First-principles data

1. Ga2PSb (space group R3m), on the lattice of In2PSb: PBEsol (remark: without LO-TO splitting) top optical phonon 276 cm-1
2. Nb3Ta2C2N3 (space group P-6m2): MACE-MPA-0 (machine-learned potential) (remark: without LO-TO splitting) top optical phonon 536 cm-1
3. HgCd3Sb4As4 (space group R3m): PBEsol (remark: without LO-TO splitting) top optical phonon 170 cm-1
4. In2Ca2S5 (space group P-3m1), +1.6% biaxial strain in the (0001) plane: vdW-DF2 (remark: without LO-TO splitting) top optical phonon 361 cm-1